Simulation summary

reaction Ru(C2H5)Cp(CO)2* + O* → Ru(C2H5)(CO)2* + cyclo[CH(O)CHCHCHCH]* on Ru(10-11) by rev-vdW-DF2 (remark: the saddle is only one stage's, and another may be higher; the barrier may be far too high, as the path may not begin at the reactant's lowest pose; DFT didn't follow the whole path) → length of the breaking Ru-C bond in the transition state 2.18 Å, forming C-O bond distance at the TS 1.89 Å, modulus of the imaginary harmonic frequency of the transition structure on a rigid slab 448 cm-1, Bader charge on the adsorbate in the transition state (net) -1.91 e, ΔZPE‡ (forward) -0.03 eV
reaction Ru(dmbd)(CO)3* → Ru(CO)3* + dmbd* on Al-terminated RuAl(100) precovered with 4.3 C2H5 per nm², 1.61 nm² cell, dmbd: 2,3-dimethylbutadiene by rev-vdW-DF2 (remark: a lower path may have been missed; DFT didn't follow the whole path) → length of the breaking Ru-C bond in the transition state 3.13 Å, modulus of the imaginary harmonic frequency of the transition structure on a rigid slab 190 cm-1, Bader charge on the adsorbate in the transition state (net) -1.41 e, ΔZPE‡ (forward) -0.10 eV